First-principles data

* CF2 adsorbed on bare C(100)-(2×1), symmetric-dimer reconstruction, associative (non-dissociative) adsorption at 0.99 nm⁻²: r2SCAN+rVV10 (remark: a lower magnetic state wasn't used) shortest bond from adsorbed C to substrate C 1.50 Å, maximum change in C–F bond length upon adsorption 0.031 Å